Calculated properties

Formula  Symmetry  Theory  Remark  Energy of mixing from In3GaO6 and Al3GaO6 in the R3 structure [meV/atom]
rhombohedral Al<sub>2</sub>InGaO<sub>6</sub>  #146  LAK  doubtful: it includes the strain energy of another functional's geometry  41.71